PBE gives a (110) film of SrTe (about 9 Å thick, with Pb for the outermost Sr) an ionization energy of 5.01 eV.

PBE+D3 predicts that the BiSbSeTe2(010) surface (space group Cm) (d_slab = 8.5 Å) has an ionization energy of 4.46 eV.

HSE06 gives the Ge3Si(11-20) surface (space group P3m1) (9.9-Å-thick slab passivated with hydrogen) an ionization energy of 4.92 eV.

r2SCAN predicts that a sheet of BiSbTe3 (space group P21/m) (2 layers) has an ionization energy of 4.91 eV.

PBE0@PBE gives the (010) surface of SnS (space group Pnma) (6.0 Å film) an ionization energy of 5.55 eV. Experiment gives SnS (Pnma) an ionisation energy of 4.71 eV (single crystal, 300 K, XPS).

PBE predicts that the (010) surface plane of sodium aluminate (NaAlO2) (space group Pna2_1) (d_slab = 7.1 Å) has an ionization energy of 5.70 eV.

PBEsol predicts that I substituting for Cl in a sheet of ZrNCl (1 in 8) (remark: doubtful) has an ionization energy of 6.38 eV.

rev-vdW-DF2 gives the (10-10) surface of wurtzite ZnSe (space group P63mc) (13.8 Å film) an ionization energy of 5.74 eV. Experimentally, ZnSe (F-43m) has an ionisation energy of 6.76 eV.